First-principles data

Crystal	Space group	Case	Functional	Result	lab value
Rb₂Co₃Ni₆In₆Sn₅	R3m, rhombohedral	-	r2SCAN+rVV10	mass density 6.70 g/cm^3; energy relative to competing phases 121 meV atom⁻¹; E_coh 3.72 eV/atom; D(E_F) 0.48 per eV per atom	-
WNi₆Ge	P4/mmm, tetragonal	-	DFT (r2SCAN)	mass density 11.09 g/cm^3; energy relative to competing phases 61 meV atom⁻¹; E_coh 5.07 eV/atom; D(E_F) 0.80 per eV per atom	-
2H-YCuO₂	-	-	optB86b-vdW	mass density 4.99 g/cm^3; energy relative to competing phases 10 meV atom⁻¹	-
full-Heusler LuPd₂Sn	-	-	DFT (r2SCAN)	mass density 11.36 g/cm^3; energy relative to competing phases -42 meV atom⁻¹; E_coh 4.84 eV/atom; D(E_F) 0.40 per eV per atom	-
PdVTe₂	Pmna, orthorhombic	-	r2SCAN+rVV10	mass density 7.26 g/cm^3; energy relative to competing phases 143 meV atom⁻¹; E_coh 3.96 eV/atom; D(E_F) 0.36 per eV per atom	-
MoAlSi	Fdd2, orthorhombic	-	BEEF-vdW	mass density 5.81 g/cm^3; energy relative to competing phases 22 meV atom⁻¹; D(E_F) 0.60 per eV per atom	-
Ba4SbTe2Br	I4/mmm	-	r2SCAN+rVV10	mass density 4.93 g/cm^3; energy relative to competing phases 12 meV atom⁻¹; E_coh 4.23 eV/atom	-
AgP3O8	P-1	-	r2SCAN+rVV10	mass density 3.64 g/cm^3; energy relative to competing phases 16 meV atom⁻¹; E_coh 5.00 eV/atom	-
Sr₂Ca₃V₃O₁₃	P1̄, triclinic	-	r2SCAN+U	mass density 3.68 g/cm^3; energy relative to competing phases 6 meV atom⁻¹	-
Tl₂YSb₄O₁₂Cl	P3̄1c, trigonal	-	r2SCAN+rVV10	mass density 6.34 g/cm^3; energy relative to competing phases 8 meV atom⁻¹; E_coh 4.60 eV/atom	-
α-MoO₃	Pnma, orthorhombic	-	r2SCAN+U	mass density 4.61 g/cm^3; energy relative to competing phases 29 meV atom⁻¹	density = 4.69 g/cm³ (298 K)
Hf₄Zr₂N₅	C2/m, monoclinic	-	DFT-PBEsol	mass density 11.61 g/cm^3; energy relative to competing phases 13 meV atom⁻¹; D(E_F) 0.40 per eV per atom	-
SiSe₂	Pna2₁, orthorhombic	-	DFT (r2SCAN)	mass density 3.92 g/cm^3; energy relative to competing phases 47 meV atom⁻¹; E_coh 3.72 eV/atom	SiSe2 (Ibam): density = 3.65 g/cm³; SiSe2 (phase not stated): cohesive energy = 3.61 eV per atom (heats of formation)
ZrSi₂O₆	P3̄1m, trigonal	-	DFT (r2SCAN)	mass density 4.76 g/cm^3; energy relative to competing phases 126 meV atom⁻¹; E_coh 6.73 eV/atom	-
clinopyroxene MgGeO3	C2/c	-	r2SCAN+rVV10	mass density 4.47 g/cm^3; energy relative to competing phases 11 meV atom⁻¹; E_coh 5.27 eV/atom	MgGeO3 (ilmenite, R-3): density = 4.97 g/cm³
UNi₂P₂	I4/mmm, tetragonal	no spin	DFT (r2SCAN)	mass density 10.07 g/cm^3; E_coh 5.08 eV/atom; D(E_F) 1.337 per eV per atom	-